Simulation summary

* aqueous cleavage of the Si-Si bond of SiH(OH)-SiH2 in the ring SiH(OH)(SiH2)5 (a cluster model of amorphous silicon) by HF, 1 M etchant, 3 more waters treated explicitly, associative channel: ωB97M-V/SMD//B3LYP-D4 (remark: this method missed its lab check) electronic energy of the product complex relative to the separated reactants -139.8 kJ/mol
* initially clean buckled-dimer Si(100)-p(2×2) with 13.5 F atoms added per nm², one impact of a neutral 50 eV Ar atom, incident 30° off normal, on a line 1.53 Å from F 1.0 Å above the top and 1.74 Å from F 0.9 Å above the top, slab at 0 K, depth measured down from the highest host atom, negative above it: r2SCAN molecular dynamics (remark: one trajectory, not a mean) kinetic energy of the projectile (at 0.8 fs) 50.01 eV, kinetic energy of the projectile (at 5 fs) 49.92 eV, kinetic energy of the projectile (at 9.2 fs) 49.22 eV, kinetic energy of the projectile (at 13.5 fs) 46.62 eV, kinetic energy of the projectile (at 17.9 fs) 43.98 eV, kinetic energy of the projectile (at 22.3 fs) 43.04 eV
* adatom of H on free-standing monolayer ZrNCl (β): DFT-HSE06 (remark: depends on the cell's size; the carrier is lower when delocalised; the same atoms are lower as another defect; such values missed their lab check) transition level above valence band (0/-1) 3.12 eV, transition level below conduction band (0/-1) -0.23 eV, transition level relative to the vacuum level (0/-1) -4.31 eV
* HF/HCl-driven Si-O bond-breaking step of Si(OH)2-O within the strained SiO2 model ring Si(OH)2O(SiH2O), in water, associative mechanism, 3 additional explicit waters, preformed etchant complex at 1 mol/L: PBE0-D3(BJ)/SMD//B3LYP-D4 (remark: this method missed its lab check; the change with temperature is unreliable) log10 of the Eyring rate per bond in s⁻¹ (80 °C, 1 mol/L of preassociated etchant) 7.0
* single W adatom on Zr-substituted Ru(0001) (Zr in 1/4 of the top layer): DFT-PBEsol (remark: the same calculation in r2SCAN+rVV10 missed its lab check on metal adatoms; the added element's arrangement is assumed) adsorption energy from the free atom (negative if bound) -8.207 eV
* SrF2(111), ligand transfer F* + AlCl(CH3)2 → CH3* + AlFCl(CH3), which hands CH3 to a top Sr atom (originally bonded to 7 F), 1.29 nm² cell: RPBE//r2SCAN+rVV10 (remark: r2SCAN+rVV10 missed its lab check on barriers; a higher saddle may lie on the way) activation barrier (from the adsorbed state) 2.35 eV, transition-state energy (relative to the separated reactants) 1.56 eV, reverse barrier (from the adsorbed products) 1.23 eV, overall barrier (largest rise from any state to a later one, desorption included) 2.35 eV
* Ge(001) surface with a 2×1 surface unit cell and H termination, reaction CH3(g) + H* → CH4(g) (abstraction by a radical) at a surface Sn atom next to Ge, lateral cell area of 2.56 nm²: HSE06-D3(BJ)//r2SCAN+rVV10 (remark: r2SCAN+rVV10 missed its lab check on barriers; no saddle was found; the barrier from the intact adsorbed state is unknown) overall barrier (largest rise from any state to a later one, desorption included) 0.18 eV
* bare wurtzite ZnO(10-10) surface, surface O atom (bonded to 2 Zn, and to Si of the adsorbate; level with the adsorbate-free surface's top heavy atom) beside reacted Si2H6 (split into H4Si2 (on O and Zn) and 2 × H (on Zn)), adsorption density 0.75 nm⁻²: r2SCAN ΔSCF on r2SCAN+rVV10 geometries (remark: its lab check passed, but had no case like this; other products may be lower) core-level O 1s binding energy (from the vacuum level of the adsorbate-free surface, calibrated to one measured line) 536.62 eV, core-level O 1s binding-energy shift (relative to the substrate's own line) 1.15 eV, initial-state part of the O 1s shift (relative to the substrate's own line) 0.67 eV, final-state (screening) part of the O 1s shift (relative to the substrate's own line) 0.48 eV
* AlF2I* → AlF2* + I* over the clean Al-terminated D023-ZrAl3(110) surface: harmonic transition-state theory on rev-vdW-DF2 (remark: this method missed its lab check on barriers) log10 of the forward rate constant in s⁻¹ (200 °C) 11.9, log10 of the forward rate constant in s⁻¹ (300 °C) 12.1, log10 of the forward rate constant in s⁻¹ (400 °C) 12.2, log10 of the backward rate constant in s⁻¹ (300 °C, per site at unit coverages) 11.3, log10 of the reaction probability per collision from the gas (300 °C) 0.0
* AlN, pair made of an Y-on-Al substitution and a vacancy on the N sublattice, Q = +2, S = 1/2, point group ~Cs: PBEsol on HSE06 geometries net spin on all the Al atoms 0.54 electrons, net spin on all the N atoms 0.27 electrons, net spin on all the Y atoms 0.20 electrons
* rocksalt PbSe (space group Fm-3m), F-on-Se substitution: r2SCAN+rVV10 distance from the F atom to its nearest neighbour, Pb (charge +1) 2.52 Å, displacement of the F atom from the lattice site (charge +1) 0.75 Å
* CdTe, Re-on-Cd substitution, spin state with total moment 4 μB for defect charge +1 and 5 μB for defect charge 0, metastable form of the defect at charge +1: DFT-HSE06 (remark: such energies were too low in their lab check) vertical emission energy if radiative (electron capture at charge +1) 0.56 eV, vertical photoionization energy (electron release from charge 0) 1.21 eV, vertical emission energy if radiative (hole capture at charge 0) 0.30 eV, vertical photoionization energy (hole release from charge +1) 0.95 eV
* amorphous Al2O3 with an amorphous HfO2 overlayer, Hf atom (bonded to 7 O at 1.99 to 2.50 Å; 2.9 Å from the defect's centre; 1.0 Å into the amorphous HfO2 from the interface) at interstitial H (charge +1; 0.6 Å into the amorphous HfO2 from the interface) in a stack: DFT-HSE06 (remark: one small model of the interface; includes a wider rearrangement of the stack) intrinsic-atomic-orbital (IAO) charge of Hf (ground state) 1.59 e
* the reaction Si2H6* → 2 SiH3* on Rh(211) precovered with 1.7 hfac per nm², 1.78 nm² cell, hfac: hexafluoroacetylacetonate: r2SCAN+rVV10//rev-vdW-DF2 (remark: not checked against measurements; an adsorbed state may be short-lived; only a state on top of the layer, and a chemisorbed one may have been missed; it may split as it lands; the layer has a lower arrangement that the search missed; the search may have missed a lower arrangement of the layer; the slab's lower magnetic state isn't used) reaction energy (each species adsorbed separately) -5.28 eV
* CHCHC* → CHC* + CH* on Si/Ti-terminated Ti5Si3(0001): optB88-vdW//rev-vdW-DF2 (remark: the same calculation in rev-vdW-DF2 missed its lab check; the program warned about an electronic state) activation barrier from the adsorbed reactant 1.25 eV
* cassiterite (SnO2), Mg-on-Sn substitution, defect charge -1, spin moment 1 μB, 1×10²⁰ defects per cm³, phonon-electron scattering not included: PBEsol (partly with r2SCAN force constants) + T-matrix and Boltzmann transport (remark: the same calculation in r2SCAN missed its lab check on dopants that give free carriers; leaves out scattering by the defect's spin or reorientation; the change in the bonds probably reaches beyond the atoms calculated; sensitive to a small gap between the defect's levels) mean phonon-defect scattering rate from the mass change alone (1.5 THz) 0.53 ns⁻¹, mean phonon-defect scattering rate from the mass change alone (2 THz) 1.7 ns⁻¹, mean phonon-defect scattering rate from the mass change alone (3 THz) 11 ns⁻¹, mean phonon-defect scattering rate from the mass change alone (4 THz) 36 ns⁻¹, mean phonon-defect scattering rate from the mass change alone (6 THz) 49 ns⁻¹, mean phonon-defect scattering rate from the mass change alone (8 THz) 63 ns⁻¹